- Mg2AlGa3S4Se4 in P1: DFT-HSE06 ρ_calc 3.592 g/cc, mean NN distance 2.341 angstrom, lattice parameter a 6.580 angstrom, lattice constant b 6.635 angstrom, unit cell dimension c 8.001 angstrom, Ga–neighbour distance averaged over the 4 closest atoms 2.355 angstrom
- Zn5Cd3S8 in No. 8: DFT-PBEsol ρ_calc 4.508 g/cc, mean NN distance 2.356 angstrom, lattice parameter a 26.52 angstrom, lattice constant b 3.890 angstrom, unit cell dimension c 6.797 angstrom, conventional unit cell angle β 104.7 degrees
- AgAu2Sn in Cmc21: DFT-r2SCAN ρ_calc 12.86 g/cc, mean NN distance 2.789 angstrom, lattice parameter a 3.374 angstrom, lattice constant b 10.73 angstrom, unit cell dimension c 8.855 angstrom, Au–neighbour distance averaged over the 8 closest atoms 2.884 angstrom
- Ca2Ru4B2Sn3Si in I4mm: DFT-r2SCAN ρ_calc 6.994 g/cc, mean NN distance 2.424 angstrom, lattice parameter a 5.932 angstrom, unit cell dimension c 12.01 angstrom, Si–neighbour distance averaged over the 5 closest atoms 2.539 angstrom, Sn–neighbour distance averaged over the 5 closest atoms 2.719 angstrom
- Y2Pt2Ga2Sn in P1: DFT-r2SCAN ρ_calc 9.762 g/cc, mean NN distance 2.718 angstrom, lattice parameter a 5.602 angstrom, lattice constant b 7.083 angstrom, unit cell dimension c 8.109 angstrom, Ga–neighbour distance averaged over the 6 closest atoms 2.757 angstrom
- Pt8Cu3AgGa4 in Immm: DFT-r2SCAN ρ_calc 15.52 g/cc, mean NN distance 2.642 angstrom, lattice parameter a 5.695 angstrom, lattice constant b 7.050 angstrom, unit cell dimension c 11.40 angstrom, Cu–neighbour distance averaged over the 12 closest atoms 2.721 angstrom
- La6AgAuO12 in No. 12: DFT-r2SCAN ρ_calc 7.135 g/cc, mean NN distance 2.183 angstrom, lattice parameter a 7.960 angstrom, lattice constant b 11.50 angstrom, unit cell dimension c 7.135 angstrom, conventional unit cell angle β 108.6 degrees
- Ca2TiSiSe2O12 in No. 5: DFT-HSE06 ρ_calc 4.067 g/cc, mean NN distance 1.855 angstrom, lattice parameter a 11.22 angstrom, lattice constant b 8.435 angstrom, unit cell dimension c 4.830 angstrom, conventional unit cell angle β 115.3 degrees
- Mo2Co3RhCu2 in No. 21: DFT-r2SCAN ρ_calc 10.22 g/cc, mean NN distance 2.543 angstrom, lattice parameter a 5.278 angstrom, lattice constant b 6.974 angstrom, unit cell dimension c 5.288 angstrom, Rh–neighbour distance averaged over the 12 closest atoms 2.597 angstrom
- Pt2MgGa2 in No. 8: DFT-r2SCAN ρ_calc 10.96 g/cc, mean NN distance 2.584 angstrom, Mg–neighbour distance averaged over the 6 closest atoms 2.721 angstrom, Ga–neighbour distance averaged over the 6 closest atoms 2.654 angstrom
- Ti2VTa3Ge3 in No. 38: DFT-r2SCAN ρ_calc 10.48 g/cc, mean NN distance 2.570 angstrom, lattice parameter a 3.515 angstrom, lattice constant b 11.92 angstrom, unit cell dimension c 6.866 angstrom, Ti–neighbour distance averaged over the 12 closest atoms 2.868 angstrom
- Sn4GeC3 in No. 8: DFT-r2SCAN ρ_calc 6.319 g/cc, mean NN distance 2.002 angstrom, lattice parameter a 12.24 angstrom, lattice constant b 3.703 angstrom, unit cell dimension c 6.810 angstrom, conventional unit cell angle β 96.61 degrees
- Sr2Bi2O4BrCl in No. 6: DFT-HSE06 ρ_calc 5.630 g/cc, mean NN distance 2.362 angstrom, lattice parameter a 7.003 angstrom, lattice constant b 4.253 angstrom, unit cell dimension c 7.916 angstrom, conventional unit cell angle β 104.9 degrees
- Cu2MgZnP4O14 in No. 5: DFT-HSE06 ρ_calc 3.922 g/cc, mean NN distance 1.601 angstrom, lattice parameter a 9.559 angstrom, lattice constant b 8.209 angstrom, unit cell dimension c 6.700 angstrom, conventional unit cell angle β 114.6 degrees
- Co2Ni7PtPd2 in No. 107: DFT-r2SCAN ρ_calc 10.96 g/cc, mean NN distance 2.514 angstrom, lattice parameter a 3.633 angstrom, unit cell dimension c 21.50 angstrom, Pt–neighbour distance averaged over the 12 closest atoms 2.568 angstrom, Ni–neighbour distance averaged over the 12 closest atoms 2.549 angstrom
- Cd4ZnSe5 in I-4: DFT-HSE06 ρ_calc 5.452 g/cc, mean NN distance 2.566 angstrom, lattice parameter a 9.566 angstrom, unit cell dimension c 6.057 angstrom, Se–neighbour distance averaged over the 4 closest atoms 2.623 angstrom
- V6CrMo3Al2 in No. 107: DFT-r2SCAN ρ_calc 6.916 g/cc, mean NN distance 2.589 angstrom, lattice parameter a 4.358 angstrom, unit cell dimension c 17.68 angstrom, Cr–neighbour distance averaged over the 8 closest atoms 2.597 angstrom, Mo–neighbour distance averaged over the 8 closest atoms 2.614 angstrom
- Sr2PoS in No. 123: DFT-r2SCAN ρ_calc 5.037 g/cc, mean NN distance 3.249 angstrom, Po–neighbour distance averaged over the 6 closest atoms 3.249 angstrom, S–neighbour distance averaged over the 6 closest atoms 3.249 angstrom
- Co4PdPt2Mn2 in C2/m: DFT-PBEsol ρ_calc 12.38 g/cc, mean NN distance 2.519 angstrom, lattice parameter a 11.09 angstrom, lattice constant b 3.629 angstrom, unit cell dimension c 5.925 angstrom, conventional unit cell angle β 108.5 degrees
- Hg3Te2S in No. 5: DFT-PBEsol ρ_calc 8.778 g/cc, mean NN distance 2.598 angstrom, lattice parameter a 21.21 angstrom, lattice constant b 4.410 angstrom, unit cell dimension c 7.703 angstrom, conventional unit cell angle β 111.0 degrees
- FePd3Pt in Cm: DFT-r2SCAN ρ_calc 12.97 g/cc, mean NN distance 2.712 angstrom, lattice parameter a 8.620 angstrom, lattice constant b 3.887 angstrom, unit cell dimension c 6.093 angstrom, conventional unit cell angle β 134.4 degrees
- YbPd2 in No. 227: DFT-r2SCAN ρ_calc 11.82 g/cc
- Ba3La2Y2O9 in R3: DFT-HSE06 ρ_calc 5.743 g/cc, mean NN distance 2.358 angstrom, lattice parameter a 6.193 angstrom, unit cell dimension c 26.42 angstrom, Y–neighbour distance averaged over the 6 closest atoms 2.284 angstrom, La–neighbour distance averaged over the 6 closest atoms 2.437 angstrom
- Mo3ZrS6Te2 in No. 44: r2SCAN+D3(BJ) ρ_calc 5.499 g/cc, mean NN distance 2.478 angstrom, lattice parameter a 3.346 angstrom, lattice constant b 25.66 angstrom, unit cell dimension c 5.814 angstrom, Mo–neighbour distance averaged over the 3 closest atoms 2.413 angstrom